Computed values

Crystal & Case & Functional & Remark & Defect-induced Ge 2p core-level binding-energy shift without final-state effects, for an individual atom 3.8 Å from the defect centre [eV] & Defect-induced initial-state Ge 2p binding-energy shift averaged over 3 atoms 4.0 Å from the defect center [eV] & Defect-induced initial-state Ge 2p binding-energy shift averaged over 2 atoms 4.1 Å from the defect center [eV] & Defect-induced initial-state Ge 2p binding-energy shift averaged over 2 atoms 4.2 Å from the defect center [eV] & Defect-induced Ge 2p core-level binding-energy shift without final-state effects, for an individual atom 4.5 Å from the defect centre [eV] \\
\hline
Ge(001)–GeO2 interface & Ge dangling bond (backed by three Ge) (charge 0; spin moment 1 μB; 0.8 Å into the Ge from the interface; nearest its centre are Ge at 0.0 Å, Ge at 2.4 Å and Ge at 2.5 Å) in a stack & PBEsol on HSE06 geometries & atoms' shifts narrowly missed their lab check; one small model of the interface & -0.01 & 0.00 & -0.01 & -0.01 & -0.01 \\